{"compound": "Rb2MgMn2ZnAs4", "space_group": "C222", "method": "r²SCAN", "bulk modulus [GPa]": 27}
{"compound": "LaBiGa2O6", "space_group": "Cmc21", "method": "r²SCAN", "bulk modulus [GPa]": 112}
{"compound": "Na2ZnSiSe4", "space_group": "P4/nbm", "method": "r2SCAN+rVV10", "bulk modulus [GPa]": 34}
{"compound": "Ba13Au14Sb14", "space_group": "P-3", "method": "r²SCAN", "bulk modulus [GPa]": 49}
{"compound": "Ba2AgO3", "space_group": "Cmcm", "method": "r²SCAN", "bulk modulus [GPa]": 79}
{"compound": "NdSiC6", "space_group": "P6/mmm", "method": "r2SCAN+D4", "bulk modulus [GPa]": 132}
{"compound": "Ti2ON2", "space_group": "P1", "method": "r2SCAN+rVV10", "bulk modulus [GPa]": 237}
{"compound": "KSc2Ti2B6O2", "space_group": "P-3m1", "method": "r²SCAN", "bulk modulus [GPa]": 178}
{"compound": "Ba2HfSnO6", "space_group": "Fm-3m", "method": "r2SCAN+rVV10", "bulk modulus [GPa]": 171}
{"compound": "La3Si2", "space_group": "R-3", "method": "r²SCAN", "bulk modulus [GPa]": 47}
{"compound": "Zn3TeSe2", "space_group": "P3m1", "method": "r²SCAN", "bulk modulus [GPa]": 59}
{"compound": "YRh3Be", "space_group": "Pm-3m", "method": "r²SCAN", "bulk modulus [GPa]": 161}
{"compound": "Cs12HfSiTe2F16", "space_group": "R-3m", "method": "r2SCAN+rVV10", "bulk modulus [GPa]": 25}
{"compound": "Fe3Al3Si2", "space_group": "P-1", "method": "r²SCAN", "bulk modulus [GPa]": 150}
{"compound": "FeGa", "space_group": "R-3m", "method": "r²SCAN", "bulk modulus [GPa]": 129}
{"compound": "Ni2Pt9CuZn3Al", "space_group": "P4/mmm", "method": "r²SCAN", "bulk modulus [GPa]": 215}